Calculated properties

[rev-vdW-DF2] loss of one I atom from adsorbed CH3I to the Rh(111) surface, leaving CH3* and I*: C-I distance in the transition state (breaking bond) = 2.51 Å, magnitude of the transition state's imaginary frequency (rigid slab) = 296 cm-1, net Bader charge on the adsorbate in the transition state = 0.12 e, zero-point correction to the forward barrier = -0.07 eV
[rev-vdW-DF2] loss of one I atom from adsorbed CH3CH2I to the Co(0001) surface, leaving C2H5* and I* (remark: the barrier may be too low, as DFT didn't follow the whole path): C-I distance in the transition state (breaking bond) = 2.95 Å, magnitude of the transition state's imaginary frequency (rigid slab) = 49 cm-1, net Bader charge on the adsorbate in the transition state = -0.14 e, zero-point correction to the forward barrier = -0.12 eV
[rev-vdW-DF2] loss of one I atom from adsorbed CH3CH2I to the Ir(111) surface, leaving C2H5* and I* (remark: further bonds break past the saddle): C-I distance in the transition state (breaking bond) = 2.57 Å, magnitude of the transition state's imaginary frequency (rigid slab) = 83 cm-1, net Bader charge on the adsorbate in the transition state = 0.25 e, zero-point correction to the forward barrier = -0.10 eV
[rev-vdW-DF2] the reaction CH3I* → CH3* + I* on Si-terminated TiSi(210) (axes b < c < a): C-I distance in the transition state (breaking bond) = 2.66 Å, magnitude of the transition state's imaginary frequency (rigid slab) = 340 cm-1, net Bader charge on the adsorbate in the transition state = -0.33 e, zero-point correction to the forward barrier = -0.06 eV
[rev-vdW-DF2] the reaction CH3I* → CH3* + I* on N-terminated ε-TaN(10-11): C-I distance in the transition state (breaking bond) = 2.48 Å, magnitude of the transition state's imaginary frequency (rigid slab) = 120 cm-1, net Bader charge on the adsorbate in the transition state = -0.31 e, zero-point correction to the forward barrier = -0.04 eV